| compound | space group | system | functional | result |
|---|---|---|---|---|
| monoclinic TaVSi₄ | Cm, No. 8 | at the lattice parameters of TaNbSi₄ | WC | density of electronic states g(E) within roughly 0.2 eV on either side of the Fermi level 0.650 states/eV per atom |
| hexagonal CaYPd₄Al₂ | P6̄m2, No. 187 | - | r2SCAN | density of electronic states g(E) within roughly 0.2 eV on either side of the Fermi level 0.479 states/eV per atom |
| cubic CoGe₂ | Fm3̄m, No. 225 | - | SCAN | density of electronic states g(E) within roughly 0.2 eV on either side of the Fermi level 0.422 states/eV per atom; average electron speed at the Fermi level 6.476 10⁵ m/s |
| TiPt5P | P4/mmm | - | LDA | density of electronic states g(E) within roughly 0.2 eV on either side of the Fermi level 0.607 states/eV per atom |